{"formula": "SrZnSi₃", "sg": "I4mm", "xc": "PBEsol", "(ρλ)_c [10⁻¹⁶ Ω m²]": 55.49}
{"formula": "HfAuCu", "sg": "P4/nmm", "case": "on the lattice of HfPdCu", "xc": "r²SCAN", "(ρλ)_c [10⁻¹⁶ Ω m²]": 44.25}
{"formula": "MoP", "sg": "P-6m2", "xc": "PBEsol", "(ρλ)_c [10⁻¹⁶ Ω m²]": 8.947}
{"formula": "ScHf2Rh3", "sg": "P4/mmm", "xc": "PBEsol", "(ρλ)_c [10⁻¹⁶ Ω m²]": 7.804}
{"formula": "Mg₂RhAl₃", "sg": "R-3m", "xc": "r²SCAN", "(ρλ)_c [10⁻¹⁶ Ω m²]": 15.22}
{"formula": "AlB2-type TaB₂", "xc": "PBEsol", "(ρλ)_c [10⁻¹⁶ Ω m²]": 5.515}
{"formula": "NbV₂C₂", "sg": "R-3m", "xc": "r²SCAN", "(ρλ)_c [10⁻¹⁶ Ω m²]": 9.922}
{"formula": "Zr₄AlSn", "sg": "I422", "xc": "r²SCAN", "(ρλ)_c [10⁻¹⁶ Ω m²]": 17.58}
{"formula": "HfScCu", "sg": "P4/nmm", "xc": "PBEsol", "(ρλ)_c [10⁻¹⁶ Ω m²]": 19.90, "Poisson's ratio νH in the Hill approximation": 0.304, "polycrystalline P-wave velocity [km/s]": 4.246, "shear sound speed (polycrystalline) [km/s]": 2.253, "ΘD (elastic) [K]": 283.1}
{"formula": "TiMo₂CN₂", "sg": "I4mm", "xc": "r²SCAN", "(ρλ)_c [10⁻¹⁶ Ω m²]": 69.39}
{"formula": "TaAgGa", "sg": "P4/nmm", "xc": "r²SCAN", "(ρλ)_c [10⁻¹⁶ Ω m²]": 49.72}
{"formula": "Ba₂Zn₂SnAs", "sg": "P-6m2", "case": "lattice parameters set to Ba₂Au₂SnAs values", "xc": "PBEsol", "(ρλ)_c [10⁻¹⁶ Ω m²]": 119.5}
{"formula": "Ba2N", "sg": "P4/nmm", "case": "on the lattice of Ba2O", "xc": "PBEsol", "(ρλ)_c [10⁻¹⁶ Ω m²]": 189.7}
{"formula": "BaAgGe", "sg": "P4/nmm", "xc": "PBEsol", "(ρλ)_c [10⁻¹⁶ Ω m²]": 79.39}
{"formula": "SrPt₂Ag₃", "sg": "P6/mmm", "xc": "r²SCAN", "(ρλ)_c [10⁻¹⁶ Ω m²]": 10.09}
{"formula": "LaTi2Zn", "sg": "P4/mmm", "xc": "PBEsol", "(ρλ)_c [10⁻¹⁶ Ω m²]": 24.28, "Poisson's ratio νH in the Hill approximation": 0.320, "polycrystalline P-wave velocity [km/s]": 4.106, "shear sound speed (polycrystalline) [km/s]": 2.111, "ΘD (elastic) [K]": 262.6}